Computed values

CaGeTe$_{2}$ (Pm) | AMSET without the carriers' screening of phonons (r2SCAN's bands fitted to HSE06's, with spin-orbit coupling) | ratio of POP to total scattering rate for electrons in the pristine crystal at T = 300 K: 86 % | n-type power factor anisotropy at 300 K (AMSET, best-axis peak over worst-axis value at the same doping): 2.8 | AMSET power factor at 300 K and optimal electron doping along the most favourable axis: 10.3 μW/(cm K²) | σ (AMSET, n$_{e}$ = 10¹⁹ cm⁻³, T = 300 K): 130 S/cm | μ$_{e}$ (n = 10¹⁹ cm⁻³, 300 K, AMSET): 81 cm²/Vs
NbZn$_{2}$Ga (P4/mmm) | DFT-r2SCAN | crystallographic density D$_{x}$: 8.14 g cm⁻³ | energy relative to competing phases: -24 meV/atom | cohesive energy (E$_{coh}$): 3.37 eV/atom | density of states at the Fermi energy: 0.20 per eV per atom
Sr$_{5}$Hg$_{2}$ (C2/c), (100) facet | DFT-r2SCAN | workfunction: 2.47 eV
Nd$_{5}$Pb$_{2}$Sn$_{2}$ (Cmce) | DFT-r2SCAN | enthalpy of formation: -0.85 eV/atom